compound & space group & functional & result \\
\hline
tetragonal Cs2Cu2TiS4 & P4_2/mcm, no. 132 & r2SCAN+rVV10 & S 3p electron count per atom (filled states) 4.9; centre of gravity of the occupied S 3p states with respect to the top of the valence band -2.93 eV \\
Cr4InGaN2 & P-6m2 & DFT (r2SCAN) & density of states at the Fermi energy 0.25 per eV per atom \\
orthorhombic Ba2Pt3Ga & Pmm2, no. 25 & DFT (r2SCAN) & single-crystal elastic constant C44 17.9 GPa; single-crystal elastic constant C55 22.2 GPa; single-crystal elastic constant C66 28.3 GPa \\
tetragonal Mg10PtBi4 & I4/m, no. 87 & hybrid DFT (HSE06) & calculated energy gap 0.61 eV \\
monoclinic NaTeO2Cl & P2_1/m, no. 11 & DFT (r2SCAN) & CBM effective mass 0.69 m_e \\
trigonal SrLaNpO6 & P-31c, no. 163 & r2SCAN shifted to the HSE06 gap + spin-orbit coupling & ordinary refractive index at 589 nm 2.17; refractive index nc at 589 nm 2.07 \\
monoclinic YAs3S6 & P2_1/m, no. 11 & r2SCAN+rVV10 & average Bader charge of Y 1.99 e; average Bader charge of As 0.92 e; average Bader charge of S -0.79 e \\
orthorhombic Na4AuSn & Fmmm, no. 69 & DFT (r2SCAN) & bare conduction-electron plasma energy Ep 3.39 eV; minimum principal-axis bare plasma energy ħω_p,min 2.45 eV; lowest bulk plasmon energy 9.04 eV; absorptance averaged over the solar spectrum in the opaque limit 46 %; luminous transmittance of a 10 nm thick film 35 %; hyperbolic bandwidth 0.00 eV \\
La2MnSb4 & P-4m2 & r2SCAN+rVV10 & bare plasma frequency ωpl 4.43 eV; √⟨v_F²⟩ 9.20 ×10⁵ m/s; resistivity–mean free path product (ρλ) 26.8 ×10⁻¹⁶ Ω m²; minimum plasma frequency 1.14 eV; largest principal value of ωp 5.37 eV; ρ0λ along the best axis 18.8 ×10⁻¹⁶ Ω m² \\
rhombohedral ordered Ba0.75Ca0.25Al2 & R3m, no. 160 & DFT (r2SCAN) & bare plasma frequency ωpl 4.42 eV; √⟨v_F²⟩ 6.12 ×10⁵ m/s; resistivity–mean free path product (ρλ) 16.1 ×10⁻¹⁶ Ω m²; minimum plasma frequency 4.18 eV; largest principal value of ωp 4.54 eV; ρ0λ along the best axis 15.2 ×10⁻¹⁶ Ω m² \\
orthorhombic SrY5 & Amm2, no. 38 & DFT (r2SCAN) & K0 34 GPa \\
monoclinic K2TiI4Cl2 & C2/m, no. 12 & r2SCAN+rVV10 shifted to the HSE06 gap & calculated offset of the absorption onset above the band gap 0.27 eV; optical absorption edge at 10 μm⁻¹ (direct transitions only) 2.17 eV; absorption coefficient at 589 nm from direct transitions 3.1 per μm; ideal solar cell efficiency η (thickness L = 0.5 μm, direct absorption) 21.1 % \\
triclinic Fr4CoO3 & P-1, no. 2 & r2SCAN+U+rVV10 & dNN(Co–O) 1.82 Å; dNN(Fr–O) 2.90 Å \\
Ca13Y6F43 & R3 & r2SCAN shifted to the HSE06 gap & ordinary refractive index at 589 nm 1.71; refractive index nc at 589 nm 1.63 \\
MgIrSn4 & I4/mcm & DFT (r2SCAN) & density of states at the Fermi energy 0.45 per eV per atom \\
orthorhombic Ba4GaBi8 & Pmm2, no. 25 & r2SCAN+rVV10 & average Bader charge of Ba 1.23 e; average Bader charge of Ga -0.10 e; average Bader charge of Bi -0.60 e \\
rhombohedral BaNiRhZn & R3m, no. 160 & DFT (r2SCAN) & interband ε2 at 3 eV 11; interband ε2 at 5 eV 3.1 \\
orthorhombic Ba2YInSe5 & Cmc2_1, no. 36 & r2SCAN+rVV10 shifted to the HSE06 gap & calculated offset of the absorption onset above the band gap 0.13 eV; optical absorption edge at 10 μm⁻¹ (direct transitions only) 3.43 eV; absorption coefficient at 589 nm from direct transitions 0.47 per μm; ideal solar cell efficiency η (thickness L = 0.5 μm, direct absorption) 18.2 % \\
tetragonal Tl2CrBr4 & I4/mmm, no. 139 & r2SCAN+U+rVV10 & spin polarization of the current 100 % \\
orthorhombic AlSnP14 & Pnma, no. 62 & DFT (r2SCAN) & average Bader charge of Al 2.12 e; average Bader charge of Sn 0.86 e; average Bader charge of P -0.21 e \\
orthorhombic HfNb2Ge & Cmcm, no. 63 & DFT (r2SCAN) & average Bader charge of Hf 1.36 e; average Bader charge of Nb 0.19 e; average Bader charge of Ge -1.74 e \\
tetragonal MnPtO4 & I4_1md, no. 109 & r2SCAN+U & energy above the hull (EAH) 20 meV atom⁻¹; density 8.63 g/cm3; formation energy E_f calculated with spin–orbit coupling (SOC) -1.276 eV per atom \\
monoclinic Ag3Ni2RhO6 & C2/m, no. 12 & r2SCAN+U & density of states at the Fermi energy 0.34 per eV per atom \\
tetragonal Fr2MnCl4 & I4/mmm, no. 139 & r2SCAN+U+rVV10 & dNN(Mn–Cl) 2.52 Å; dNN(Fr–Cl) 3.55 Å \\